Simulation summary

Within PBEsol, a neutral aluminum vacancy (site 4 of 7) in tetragonal Al11Hf5 in P4mm (32-atom cell, Hf-rich) is found to have a defect formation enthalpy ΔHf of 1.32 eV.

Within r²SCAN, cobalt on the silicon site (site 3 of 6) in rhombohedral CGeSi3 in R3m (1 in 18) is found to have an average DOS within approximately ±0.4 eV of the Fermi level of 0.158 states/eV per atom.

Within PBEsol, neutral antisite gallium on the indium sublattice (site 1 of 2) in tetragonal AsGaIn2Sb2 in P-4m2 (24-atom cell, from the pure elements) is found to have a defect formation enthalpy ΔHf of -0.07 eV.

Within HSE06, tetragonal GaHfPt6 in P4/mmm is found to have an average DOS within approximately ±0.4 eV of the Fermi level of 0.400 states/eV per atom.

rhombohedral ordered Cd0.5Hg0.5S(10-10) surface in R-3m (5.9 Å film) was studied in r²SCAN, where its mean nearest-neighbour (NN) spacing equals 2.394 angstrom, its height difference between the highest and lowest nuclei in the film equals 9.448 angstrom and its shortest interatomic distance d_min equals 2.316 angstrom.

A (11-20)-oriented film of ordered Sc2In0.5Al0.5 (about 7 Å thick, with Cd for the outermost Al) was studied in vdW-DF3-opt2, where its WF equals 4.02 eV.

Phosphorus on the sulfur site (site 1 of 6) in orthorhombic ordered Cd0.875Zn0.125S in Amm2 (1 in 16) was studied in r²SCAN, where its lattice parameter a equals 4.059 angstrom, its b-axis length equals 8.192 angstrom, its c equals 23.64 angstrom, its mean dopant-site bond length (CN = 4) equals 2.514 angstrom and its per-atom volume change ΔV/V0 equals -0.017 %.

tetragonal Ag4Ca5Ga2La in P4/mmm (middle pair) was studied in LDA, where its average DOS within approximately ±0.4 eV of the Fermi level equals 0.687 states/eV per atom.

Within HSE06, tetragonal ordered IrIn0.5Ga0.5(110) surface in P4/mmm (6.3 Å film) is found to have a computed band gap of 0.00 eV.

Se substituting for P in Zr5P2S4 in R-3m (1 in 6) was studied in r²SCAN, where its average DOS within approximately ±0.4 eV of the Fermi level equals 0.347 states/eV per atom.

Within LDA, a neutral Ga vacancy (next to 1 Ga and 3 S) in a sheet of Ga2TeS (48-atom cell) (remark: doubtful) is found to have a WF of 5.20 eV.

Within HSE06, bismuth on the germanium site in tetragonal ordered Ge0.125Si0.875 in P-4m2 (1 in 4) (remark: doubtful: it includes the strain energy of another functional's geometry) is found to have a substitution energy E_sub of 1.79 eV.

Within HSE06, arsenic on the gallium site in CGaTi2 MAX phase in P6_3/mmc (1 in 8) is found to have an average DOS within approximately ±0.4 eV of the Fermi level of 0.248 states/eV per atom.

A neutral Ni vacancy (11-fold site) in Ni6HfGe4 in P-6m2 (33-atom cell, from the pure elements) was studied in PET-OMat-S (machine-learned potential), where its defect formation enthalpy ΔHf equals 1.05 eV.

Within BEEF-vdW, neutral antisite molybdenum on the selenium sublattice (next to 2 Mo and 1 W) in a sheet of MoSe6VW (27-atom cell) (remark: doubtful) is found to have an IP of 4.94 eV.

hexagonal BiKSr in P6_3/mmc was studied in r²SCAN, where its hole effective mass (harmonic mean over directions) equals 0.091 m0.